{"compound": "Ru₂SbTe₃", "space_group": "Pm", "method": "DFT-r2SCAN", "plasma energy [eV]": 2.01, "√⟨v_F²⟩ [×10⁵ m/s]": 3.65, "ρ·λ [×10⁻¹⁶ Ω m²]": 46.0, "lowest Drude plasma frequency [eV]": 1.54, "highest plasma frequency ω_p in any direction [eV]": 2.61, "resistivity × MFP along the best axis [×10⁻¹⁶ Ω m²]": 26.0}